Computed values

Calculations on an O atom (bonded to 2 In and 1 Zn at 1.86 to 2.10 Å) in InGaZnO₄ in a low-density amorphous state at 5.53 g/cm³ (quenched sample no. 5, free of defects) with r2SCAN with semicore states (remark: such values missed their lab check; a learned potential made the glass) yield a quadrupole coupling C_Q of ¹⁷O of 4.59 MHz.